DFT results

When Al2BiP [R-3m] ((0001)-plane biaxial strain: +2.4%) is calculated with optB88-vdW (remark: doubtful: it includes the strain energy of another functional's geometry), the energy relative to the unstrained cell is -1.772 meV/atom.
When CdHgBr4 [P-4m2] (-0.75% biaxial strain in the (001) plane) is calculated with PBE+D3, the energy relative to the unstrained cell is 0.240 meV/atom and the mean in-plane stress, positive in tension is -0.154 GPa.
When NiSe (nickel selenide) [Fm-3m] ((001)-plane biaxial strain: +1%) is calculated with PET-OMAD-S (machine-learned potential), the energy relative to the unstrained cell is 2.615 meV/atom and the mean in-plane stress, positive in tension is 2.770 GPa.
We ran PET-OMat-S (machine-learned potential) on LiMg14BiO16 [P4/mmm] (+2% biaxial strain in the (001) plane) and found that its energy relative to the unstrained cell is 6.455 meV/atom and its mean in-plane stress, positive in tension is 4.792 GPa.
When the Ru-Rh-Co compound Ru4RhCo3 [Pmm2] ((001)-plane biaxial strain: -2%) is calculated with DFT (PBEsol) (remark: doubtful), the energy relative to the unstrained cell is 18.71 meV/atom.
When zirconium tantalum carbide (ZrTaC2) [P4/mmm] (under +6.75% shear between [001] and [110]) is calculated with PET-OMAD-S (machine-learned potential), the energy relative to the unstrained cell is 23.14 meV/atom and the shear stress is 10.03 GPa.
We ran DFT (PBEsol) on sodium silver oxide (Na3AgO) [Pm-3m] ((001)-plane biaxial strain: -1.6%) and found that its energy relative to the unstrained cell is 2.437 meV/atom and its mean in-plane stress, positive in tension is -1.134 GPa.
When the Al-V compound AlV [P-6m2] ((0001)-plane biaxial strain: -0.75%) is calculated with MACE-MPA-0 (machine-learned potential), the energy relative to the unstrained cell is 1.388 meV/atom and the mean in-plane stress, positive in tension is -2.058 GPa.
When rhombohedral antimony [R-3m] ((0001)-plane biaxial strain: -2%) is calculated with DFT (PBEsol), the energy relative to the unstrained cell is 6.494 meV/atom and the mean in-plane stress, positive in tension is -1.696 GPa.
When ordered Zr0.5Ti0.5O2 [Cmmm] ((001)-plane biaxial strain: +3.6%) is calculated with DFT-LDA (remark: doubtful), the energy relative to the unstrained cell is 31.50 meV/atom.
We ran SevenNet-0 (machine-learned potential) on Mn2CoNi [P2/m] (+2.4% biaxial strain in the (001) plane) and found that its energy relative to the unstrained cell is 9.292 meV/atom and its mean in-plane stress, positive in tension is 5.169 GPa.
When Al2C3Ti5 MAX phase (+1% uniaxial strain parallel to [0001]) is calculated with PET-MAD-S 1.6 (machine-learned potential), the energy relative to the unstrained cell is 1.064 meV/atom and the uniaxial stress, positive in tension is 2.598 GPa.
When barium zirconium titanium oxide (Ba2ZrTiO6) [Pmm2] (under uniaxial strain of +1.5% in the [001] direction, other dimensions fixed) is calculated with r2SCAN meta-GGA, the energy relative to the unstrained cell is 1.767 meV/atom and the uniaxial stress, positive in tension is 3.043 GPa.
When NbBr4 (niobium tetrabromide) [C2/m] (under biaxial strain of +4.5% in the (100) plane, other dimensions fixed) is calculated with rev-vdW-DF2, the energy relative to the unstrained cell is 15.86 meV/atom and the mean in-plane stress, positive in tension is 1.808 GPa.
When thortveitite-type Mg2As2O7 [C2/m] (+0.8% uniaxial strain along [100]) is calculated with DFT (PBEsol), the energy relative to the unstrained cell is 0.168 meV/atom and the uniaxial stress, positive in tension is 0.742 GPa.
When zinc-blende ZnS [F-43m] ((001)-plane biaxial strain: -1.5%) is calculated with PBE+D3, the energy relative to the unstrained cell is 2.622 meV/atom and the mean in-plane stress, positive in tension is -1.454 GPa.
When iron cobalt nickel germanide (FeCo3Ni3Ge) [P4mm] (-3.6% uniaxial strain parallel to [100]) is calculated with PET-OMat-S (machine-learned potential), the energy relative to the unstrained cell is 5.374 meV/atom and the uniaxial stress, positive in tension is -3.984 GPa.
When rubidium molybdenum ruthenium arsenide (RbMoRuAs2) [I-4m2] (+2.4% uniaxial strain parallel to [110]) is calculated with PET-OMAD-S (machine-learned potential), the energy relative to the unstrained cell is 3.313 meV/atom and the uniaxial stress, positive in tension is 1.962 GPa.
When Bi2Te3 (bismuth telluride) [R-3m] (under biaxial strain of +1.5% in the (0001) plane, other dimensions fixed) is calculated with PET-OMat-S+D3(BJ) (machine-learned potential), the energy relative to the unstrained cell is 4.193 meV/atom and the mean in-plane stress, positive in tension is 1.271 GPa.
When scandium indium gallium oxide (ScIn2GaO6) [R3] (under biaxial strain of -3.6% in the (0001) plane, other dimensions fixed) is calculated with SevenNet-l3i5 (machine-learned potential), the energy relative to the unstrained cell is 45.36 meV/atom and the mean in-plane stress, positive in tension is -17.95 GPa.
When MgLa2O4 [I4/mmm] (+0.8% uniaxial strain along [110]) is calculated with DFT (PBE), the energy relative to the unstrained cell is 0.444 meV/atom and the uniaxial stress, positive in tension is 1.333 GPa.
We ran MEAM (force field) on the Fe-Co-Ni compound Fe8Co7Ni [P4/mmm] (under biaxial strain of +2% in the (001) plane, other dimensions fixed) and found that its energy relative to the unstrained cell is 11.99 meV/atom and its mean in-plane stress, positive in tension is 7.850 GPa.
We ran PET-OMat-S (machine-learned potential) on Si2CGe [P3m1] (+1% biaxial strain in the (0001) plane) and found that its energy relative to the unstrained cell is 1.402 meV/atom and its mean in-plane stress, positive in tension is 1.464 GPa.
We ran PET-OMat-S (machine-learned potential) on ordered TiGa0.5Al0.5 [Cmmm] ((100)-plane biaxial strain: +0.75%) and found that its energy relative to the unstrained cell is 1.063 meV/atom and its mean in-plane stress, positive in tension is 1.442 GPa.